* MoSi2 [I4/mmm], Mo vacancy: r2SCAN + dilute-defect thermodynamics (remark: this method missed its lab check on diffusion in compounds; may not be converged with the cell's size) apparent defect formation energy at 300 °C, stoichiometric composition 2.39 eV, apparent activation energy of defect formation at 300 °C for a 0.2 at.% Mo excess 5.93 eV, apparent activation energy of defect formation at 300 °C for a 0.2 at.% Si excess 0.00 eV
* HfO2 [Pca21], C on O's site next to Sc on Hf's site, charge +3, at a 3-fold site of O, C1 symmetry, local vibrational mode: the 3rd highest of 3: r²SCAN (remark: its lab check passed, but had no case like this; may lie within the host's longitudinal optical band) harmonic vibrational frequency 823 cm-1, harmonic frequency with ¹³C substituted for ¹²C at the defect C atom 818 cm-1